Calculated properties

At the HSE06+D3 level, HgCdS$_2$HCl (P2$_1$/m) shows a net moment of 0.00 μB/atom.